| Crystal | Symmetry | System | Theory | Remark | Integrated spin density summed over all Ni sites [electrons] | Integrated spin density summed over all Si sites [electrons] |
|---|---|---|---|---|---|---|
| diamond cubic Si | Fd-3m | Ni on Si's site, charge +1, spin 1/2, about C3v symmetry | DD-PBE0 on HSE06 geometries | sensitive to the k-mesh | 0.27 | 0.73 |